{"formula": "TiGeSi", "sg": "Cmcm, orthorhombic", "xc": "DFT (r2SCAN)", "D_calc [g/cm3]": 5.43, "E_hull (compound itself excluded from the hull) [meV per atom]": 56, "cohesive energy of the solid [eV atom⁻¹]": 4.89, "total DOS at the Fermi energy [per eV per atom]": 0.23}
{"formula": "CoB (cobalt monoboride)", "sg": "Pnma, orthorhombic", "xc": "DFT (r2SCAN)", "net magnetic moment μ [Bohr magnetons per atom]": 0.00}
{"formula": "CoNi3", "sg": "P63/mmc, hexagonal", "case": "double counting: fixed, bands: r2scan, kelvin: 600", "xc": "r²SCAN+DMFT at 600 K with a fixed double counting", "magnetic-ion contribution to the states at the poorer edge of the DMFT gap (0 if there is no gap or a wide band sets it) [%]": 0.00}
{"formula": "NaCe(SO4)2·H2O", "sg": "P32, trigonal", "xc": "r²SCAN+U", "remark": "the magnetic order is undecided", "net magnetic moment μ [Bohr magnetons per atom]": 0.07}
{"formula": "Sc3PtGe3", "sg": "C2/m", "xc": "DFT (r2SCAN)", "formation energy from the elements [eV atom⁻¹]": -0.98}
{"formula": "wurtzite-derived Mg2PN3", "xc": "diffusion Monte Carlo on cohesion (with LDA's fixed nodes)", "atomisation energy per atom calculated with diffusion QMC [eV atom⁻¹]": 4.61}
{"formula": "Mn2Fe7", "sg": "P-3m1", "case": "(0001) surface", "xc": "DFT (r2SCAN)", "E_vac − EF [eV]": 3.80}
{"formula": "SrNiPdBi2", "sg": "P21/m", "xc": "DFT (r2SCAN)", "net magnetic moment μ [Bohr magnetons per atom]": 0.00}